crystal & case & method & remark & result \\
\hline
amorphous InGaZnO4 (cooled at 3 K/ps) & O atom (neighbours Ga at 1.80 Å (which has 4 O), Zn at 1.94 Å (4 O), Zn at 1.99 Å (5 O); 3.3 Å from the defect) at an O vacancy (charge 0; the missing O was bonded to 2 In, 1 Ga and 1 Zn; nearest metals Ga at 1.5 Å, Zn at 1.8 Å, In at 2.0 Å, In at 2.5 Å and Zn at 3.3 Å), 1 eV broadening, energy scale calibrated to ZnO's measured peak & LAK with a full core hole on r2SCAN geometries & such values missed their lab check; a learned potential made the glass & O K-edge absorption onset at a cross section of 0.25 Mb 531.88 eV; absorption-weighted mean photon energy ⟨E⟩ at the O K edge from 528 to 548 eV 538.71 eV; oxygen K-edge absorption peak energy (1st of 3 peaks) 534.4 eV; photon energy of O K-edge absorption peak 2 of 3 538.0 eV; energy position of peak 3 of 3 in the O K-edge absorption spectrum 544.0 eV \\
In-Ga-Zn oxide (amorphous, 2:1:3 metal atomic ratio) & O atom (of a hydroxyl; neighbours Zn at 1.99 Å (which has 4 O), Zn at 2.13 Å (4 O), Zn at 2.16 Å (5 O); H at 0.987 Å; 0.99 Å from the defect) at interstitial H (charge +1; as a hydroxyl; nearest metals Zn at 2.3 Å, Zn at 2.5 Å, Zn at 2.5 Å, Zn at 2.6 Å and Ga at 2.8 Å), 1 eV broadening, energies calibrated against the measured ZnO peak & LAK with a full core hole on r2SCAN geometries & such values missed their lab check; a learned potential made the glass & O K-edge absorption onset at a cross section of 0.25 Mb 533.68 eV; absorption-weighted mean photon energy ⟨E⟩ at the O K edge from 528 to 548 eV 539.19 eV; oxygen K-edge absorption peak energy (1st of 2 peaks) 536.0 eV; photon energy of O K-edge absorption peak 2 of 2 539.2 eV \\
amorphous Ga-Zn oxide (Ga:Zn = 2:1) & O atom (neighbours Zn at 1.81 Å (which has 4 O), Zn at 1.84 Å (4 O), Zn at 1.91 Å (5 O)), defect-free, quenched sample 2, 1 eV broadening, energy scale calibrated to ZnO's measured peak & r2SCAN with a full core hole & such values missed their lab check; a learned potential made the glass & O K-edge absorption onset at a cross section of 0.25 Mb 531.53 eV; absorption-weighted mean photon energy ⟨E⟩ at the O K edge from 528 to 548 eV 539.19 eV; oxygen K-edge absorption peak energy (1st of 4 peaks) 535.0 eV; photon energy of O K-edge absorption peak 2 of 4 537.7 eV; energy position of peak 3 of 4 in the O K-edge absorption spectrum 539.7 eV; O K-edge XANES peak energy (peak 4 of 4) 545.5 eV \\
a-In-Ga-O (cation ratio In:Ga = 1:5) & O atom (neighbours Ga at 1.87 Å (which has 5 O), Ga at 1.94 Å (5 O), In at 2.08 Å (5 O)), defect-free quenched configuration #6, spectral broadening 1 eV, measured ZnO peak used as the energy calibration standard & r2SCAN with a full core hole & such values missed their lab check; a learned potential made the glass & O K-edge absorption onset at a cross section of 0.25 Mb 531.84 eV; absorption-weighted mean photon energy ⟨E⟩ at the O K edge from 528 to 548 eV 538.95 eV; oxygen K-edge absorption peak energy (1st of 4 peaks) 533.7 eV; photon energy of O K-edge absorption peak 2 of 4 536.9 eV; energy position of peak 3 of 4 in the O K-edge absorption spectrum 539.1 eV; O K-edge XANES peak energy (peak 4 of 4) 541.1 eV \\